First-principles data

Within ωB97X-D3(BJ), the gas-phase abstraction Co(tmeda)Cl2 + Cl → Co(CH3N(CH2)CH2CH2N(CH3)CH3)Cl2 + HCl (tmeda: tetramethylethylenediamine) is found to have a Cl-H distance (new bond in the second product) of 1.28 Å, a Cl-H Mayer bond order (new bond in the second product) of 0.99 and a Hirshfeld charge on the Cl in the second product of -0.13 e.